transition-state theory on ωB97M-V//PBE0-D3(BJ) run on gas-phase reaction GeH3Cl → GeH2 + HCl (remark: not checked against measurements) finished: log10 of the high-pressure-limit unimolecular rate constant k∞ in s⁻¹ at 200 °C = -11.2, log10 of the high-pressure-limit unimolecular rate constant k∞ in s⁻¹ at 300 °C = -6.7, log10 of the high-pressure-limit unimolecular rate constant k∞ in s⁻¹ at 400 °C = -3.6
PBE0-D3(BJ)//ωB97X-D3(BJ) run on gas-phase reaction C6H5NH2 + Si(OH)3(Si(OH)3) → SiH(OH)3 + Si(OH)3(NHC6H5), second reactant: a molecular model of an oxygen vacancy, which is an Si-Si bond; surface modeled: silica (remark: not checked against measurements) finished: 298 K activation enthalpy for the singlet channel measured from the separated-reactant asymptote = 101.8 kJ mol⁻¹